Calculated properties

Within DFT-LDA, BaTiPN (P4/nmm) is found to have a computed energy gap of 0.00 eV.
Within DD-PBE0, cubic InRhNbNa (No. 216) is found to have a computed energy gap of 0.71 eV.
Within DFT-LDA, a (100)-oriented orthorhombic ordered Sn0.5Ge0.5Te surface (No. 43) (15.1 Å film) is found to have a computed energy gap of 0.28 eV.
Within hybrid DFT (HSE06), Mg3HgTe3Se (R3m) is found to have a computed energy gap of 1.96 eV.
a (001)-oriented tetragonal CuNi2 surface (No. 141) (20.9 Å film) was studied in hybrid DFT (HSE06), where its computed energy gap equals 0.00 eV.
Within HISS, a (010)-oriented orthorhombic AgYSrSTe2 surface (No. 63) (21.4 Å film) is found to have a computed energy gap of 2.00 eV.
Within hybrid DFT (HSE06), a (010)-oriented monoclinic Cu4Ru2La3 surface (No. 12) (4.2 Å film) is found to have a computed energy gap of 0.00 eV.
The (0001) surface of MnCo3 (R-3m) (9.9 Å film) was studied in hybrid DFT (HSE06), where its computed energy gap equals 0.00 eV.
Within optB88-vdW, In4AlP3As2 (I-4m2) is found to have a computed energy gap of 0.67 eV.
a (101)-oriented tetragonal Al3CuCo2 surface (No. 123) (13.4 Å film) was studied in HSE12s, where its computed energy gap equals 0.00 eV.
Within hybrid DFT (HSE06), monoclinic Bi2Ca4AsPO12 (No. 8) is found to have a computed energy gap of 4.63 eV.
Within optPBE-vdW, a (110)-oriented cubic CuNiMg2 surface (No. 225) (6.5 Å film) is found to have a computed energy gap of 0.00 eV.
Within DFT (r2SCAN), tetragonal Ni2Ru4ScHf5 (No. 139) is found to have a computed energy gap of 0.00 eV.
tetragonal Al4AgCu3Pt2Rh2Ti4 (No. 121) was studied in HISS+SOC, where its computed energy gap equals 0.00 eV.
Within hybrid DFT (HSE06), Ba2PN3 (Cmcm) is found to have a computed energy gap of 2.55 eV.
Within DFT (r2SCAN), a (010)-oriented orthorhombic RuSb surface (No. 62) (7.6 Å film) is found to have a computed energy gap of 0.00 eV. Experimentally, bulk RuSb (Pnma) has a band gap of 0 eV (a metal, no gap).
Within HSEsol, orthorhombic Ir7Fe5 (No. 65) (remark: not the ground state) is found to have a computed energy gap of 0.00 eV.
The (10-10) surface of Ti3In3Al2 (P-62m) (19.2 Å film) was studied in AM05, where its computed energy gap equals 0.00 eV.
Within HISS+SOC, the (010) surface of CdZn4S3Te2 (Imm2) (6.1 Å film) is found to have a computed energy gap of 2.01 eV.
Within DFT (PBEsol), the (0001) surface of Pt7Au2 (P-31m) (13.7 Å film) is found to have a computed energy gap of 0.00 eV.
Ni3Cu (C2/m) was studied in HISS, where its computed energy gap equals 0.00 eV.
Within DFT (PBEsol), Cu2Pd3O8 (Imm2) is found to have a computed energy gap of 0.00 eV.
Within hybrid DFT (HSE06), a (10-10) surface slab of Co3Hf2Ge (about 9 Å thick (on the ordered crystal's own axes)) is found to have a computed energy gap of 0.00 eV.
Within hybrid DFT (HSE06), Ir3TeS (R3) is found to have a computed energy gap of 0.00 eV.
a (100)-oriented monoclinic Sc4GeO8 surface (No. 12) (10.1 Å film) was studied in r2SCAN+D3(BJ)-ATM, where its computed energy gap equals 4.37 eV.
Within DFT (r2SCAN), a (101)-oriented tetragonal MgB2S4 surface (No. 87) (12.3 Å film) is found to have a computed energy gap of 2.82 eV.
Within r2SCAN+SOC, SrY4In5 (P4/mmm) is found to have a computed energy gap of 0.00 eV.
hexagonal Al2SrAs2 (No. 194) was studied in hybrid DFT (HSE06), where its computed energy gap equals 0.69 eV.
monoclinic HgZnBe2S4 (No. 6) was studied in hybrid DFT (HSE06), where its computed energy gap equals 2.63 eV.
Within hybrid DFT (HSE06), a (110)-oriented tetragonal CuTiHf surface (No. 129) (6.5 Å film) is found to have a computed energy gap of 0.00 eV.
Within DFT (PBEsol), a (110)-oriented tetragonal ordered AlP0.5Sb0.5 surface (No. 122) (10.3 Å film) is found to have a computed energy gap of 0.62 eV.
A (11-20) film of PtB (about 9 Å thick, with Ag for the outermost Pt) was studied in DFT (r2SCAN), where its computed energy gap equals 0.00 eV.